According to r²SCAN+rVV10, an Al atom (in CH5AlN; bonded to N and C, and to 2 O of the surface) of the adsorbed product of the step O-AlMe2* + NH3 → O-AlMe(NH2)* + CH4 (earlier: AlMe3 monomer binds at O-H and loses Me as CH4) on α-cristobalite SiO2(101) with 4.9 single silanols per nm² (coverage 0.61 per nm²) (remark: the product may have lower forms) has a bond length Al-N of 1.85 Å, a bond length Al-C of 1.94 Å, a shortest bond length Al-O (to the surface) of 1.73 Å, a longest bond length Al-O (to the surface) of 1.98 Å and a height above the adsorbate-free surface's top heavy atom of 0.9 Å.

According to r²SCAN+rVV10, an Al atom (in C2H7AlN; bonded to N and C, and to 3 N of the surface) of the adsorbed product of the step N-AlEt2* + NH3 → N-AlEt(NH2)* + C2H6 (earlier: AlEt3 monomer binds at N-H and loses Et as C2H6) on (0001)-oriented β-Si3N4 with surface concentrations of 6.0 × 10¹⁴ NH2/cm² and 6.0 × 10¹⁴ NH/cm² (areal coverage of 0.67 per square nanometer) (remark: the product may have lower forms) has a bond length Al-N of 1.87 Å, a bond length Al-C of 2.01 Å, a shortest bond length Al-N (to the surface) of 1.88 Å, a longest bond length Al-N (to the surface) of 2.23 Å and a height above the adsorbate-free surface's top heavy atom of 0.2 Å.

At the r²SCAN+rVV10 level, a surface Al atom (bonded to 4 N; 2.7 Å below the surface's top heavy atom; one of 6 alike) of AlN(10-10) with one NH2 on each surface Al atom and one H on each surface N atom shows a bond length Al-N of 1.88 Å.